formula & space group & case & method & remark & result \\
\hline
wurtzite ZnO with 25% Ca on the cation sublattice & - & (0001) film at -3% biaxial strain, one quasi-random Zn36Ca12O48 cell, single domain & PBEsol & the same calculation in r2SCAN+rVV10 missed its lab check & d33,f (clamped film, out-of-plane) 5.78 pm/V \\
a rearranged form of amorphous SiO2 with OH, after adsorbing 4.1 HCl per nm² & - & 1.45 nm² cell & r2SCAN+rVV10 & a rebuilt layer, which a real surface needn't reach; one patch of a glass that a learned potential made & initial mean Bader charge of surface O later bonded to 1 added H -1.68 e; mean net atomic charge (Bader) after modification, surface O with 1 added H neighbours -1.47 e; pre-modification average O–Si back-bond distance (bonds that remain unbroken) at surface O sites that bind 1 added H 1.631 Å; average backbond length to Si after the modification for surface O bound to 1 of the added H (intact backbonds only) 1.628 Å \\
zinc blende AlP & F-43m, no. 216 & Zn-on-Al substitution, charge -1 & r²SCAN & - & radial distance R of the 4 nearest P atoms from Zn 2.37 Å; Zn–P stretching force constant for the 4 nearest P neighbors 4.3 eV/Å² \\
CHCHCHCHCHCH* dissociation to CHCHCHCHCHC* + H* at the (0001) surface of cobalt & - & - & rev-vdW-DF2 & - & C–H distance in the transition state, breaking bond 1.68 Å; transition-state imaginary-mode wavenumber with immobile slab atoms, sign dropped 747 cm^-1; net Bader charge of the adsorbate at the transition state -1.11 e; zero-point energy correction to the forward activation energy -0.12 eV \\
a-In–Ga–Zn–O with cation ratio In:Ga:Zn = 1:3:6 & - & O vacancy (charge +1; the missing O was bonded to 1 In, 1 Ga and 1 Zn; nearest metals In at 2.1 Å, Ga at 2.2 Å, Zn at 2.4 Å, Zn at 3.2 Å and Ga at 3.2 Å) & LAK on r2SCAN geometries & not checked against measurements; a learned potential made the glass; it may ionize in a larger cell; this form is never the stable one in HSE06 & second-moment width √M_2 of the full In, Ga and H ESR hyperfine envelope 478.8 mT; overall ESR hyperfine broadening from In, Ga and H nuclei (standard deviation σ, single dominant nucleus excluded) 26.9 mT; spin PR (fraction of the ~150-atom supercell) 0.042 \\
Co segregated at the Σ5 (310)[001] symmetric tilt grain boundary in bcc Nb & - & substituting for Nb 2.7 Å from the boundary plane, one solute atom per 0.86 nm² & r²SCAN & this method missed its lab check; the two sides sheared, so it depends on the coverage & E_seg vs. substitutional solute in bulk Nb (E_seg < 0: segregation favored) 0.07 eV \\
monoclinic HfO2 & P21/c, no. 14 & Au interstitial & G0W0@r2SCAN + r2SCAN relaxation energies & a lower state may be missing; spin-orbit coupling matters here, and is left out; less sure for a partly filled d or f shell; the carriers may be the host's own; the host's gap may be too narrow; not converged with the cell's size; not checked against measurements & transition level (1-/1+) above E_v 3.87 eV \\
zircon-type HfO4Si & - & defect pair of a vacant Hf site and a H interstitial, charge -1, C1 symmetry, local vibrational mode: the 2nd highest of 3 found about its light atoms, mainly a stretch of Si-O, in a phonon gap & r²SCAN & further local modes may be missing & fractional contribution of the defect's oxygen atom to the kinetic energy of the mode 0.60; fractional contribution to the mode kinetic energy from a Si neighbour 1.71 Å away from the O of the defect 0.26; squared amplitude of the normalized mass-weighted eigenvector on one O atom at a distance of 1.49 Å from the defect O 0.06; angle of the mode eigenvector to the crystallographic c axis at the defect's oxygen atom 56 deg \\
Ca-Pd compound Ca3Pd2 & R-3, no. 148 & - & r²SCAN & - & a (hexagonal axes) 8.919 Å; c_hex 16.890 Å \\
unimolecular decomposition of WHF4(g) to WF4(g) and H(g) & - & - & CCSD(T)//ωB97X-D3(BJ) & not checked against measurements & bond dissociation energy at 0 K 2.26 eV \\
bare TiN(100) & - & bis(ethylcyclopentadienyl)ruthenium adsorbed on a full inhibitor layer of acetic acid (bound by AcOH → C2H3O2* + ½ H2; 5.6 per nm²), less one molecule per cell,, 1.78 nm² cell & transition-state theory on r2SCAN+rVV10 & not checked against measurements; its electronic state is in doubt; with estimated vibrations & Arrhenius E_a for molecular desorption at 250 °C 1.23 eV; log10 of the pre-exponential factor for molecular desorption in s⁻¹ at 250 °C 18.2; log10 of the rate constant for non-dissociative desorption in s⁻¹ at 150 °C 3.6; log10 of the rate constant for non-dissociative desorption in s⁻¹ at 250 °C 6.4; log10 of the rate constant for non-dissociative desorption in s⁻¹ at 350 °C 8.3 \\
bixbyite In2O3 & - & defect pair of a F-on-O substitution and a vacant In site, charge -1, spin 1/2, on the In site with 6 O at a mean 2.19 Å, about C1 symmetry, nucleus: In with 6 O at 2.13 to 2.26 Å, 4.76 Å from the atom with the most spin & DD-PBE0 on HSE06 geometries & this charge is never the stable one; the isotropic part lacks core polarization & Fermi contact hyperfine parameter a of ¹¹⁵In -25.3 MHz; ¹¹⁵In anisotropic HF coupling A_aniso (A∥ = A_iso + 2A_aniso) 1.57 MHz \\
O vacancy near the interface of SiO2 on the ±c polar faces of 4H-SiC & - & 0.7 Å into the amorphous SiO2 from interface 2, the C face, (000-1), of 4H-SiC against SiO2, at a site bonded to 1 C + 1 Si & HSE06 & one site in one model; the defect moves or rebonds away from this site & total spin magnetisation in charge state -2 0.00 μ_B; closest C···Si approach across the vacancy at charge state -2 3.10 Å \\
interstitial O in a stack of amorphous HfO2 and amorphous SiO2 between TiN(001) electrodes with 1.7 more O per nm² & - & 3.2 Å inside the electrode from interface 1 (with the amorphous HfO2), 8.6×10¹³ per cm² & r²SCAN & one site in one model & O–Ti bond length, the shortest bond of the O atom 1.89 Å; q_B(O), the net Bader charge -1.15 e \\
surface step N2H4* + F* → NH2NH* + HF* on the (110) face of tungsten & - & - & harmonic transition-state theory on rev-vdW-DF2 & this method missed its lab check on barriers; a lower minimum lies just before the saddle & base-10 logarithm of the per-site forward rate constant in s⁻¹ at 200 °C and unit coverages 5.9; base-10 logarithm of the per-site forward rate constant in s⁻¹ at 300 °C and unit coverages 7.2; base-10 logarithm of the per-site forward rate constant in s⁻¹ at 400 °C and unit coverages 8.2 \\
(2×2)-O_hcp/Ru(0001) at θ_O = 0.25 & - & surface Ru atom (bonded to 9 Ru, and to N of the adsorbate; 1.1 Å below the adsorbate-free surface's top heavy atom) beside intact adsorbed HNMe2, coverage 0.99 per nm² & r2SCAN ΔSCF on r2SCAN+rVV10 geometries & its lab check passed, but had no case like this & Fermi-referenced Ru 3d5/2 XPS binding energy calibrated to a single measured peak 279.67 eV; Ru 3d5/2 CLS relative to the substrate component -0.33 eV; Ru 3d5/2 CLS in the initial-state approximation, relative to the substrate peak -0.30 eV; relaxation contribution to the Ru 3d5/2 chemical shift with respect to the substrate peak -0.03 eV \\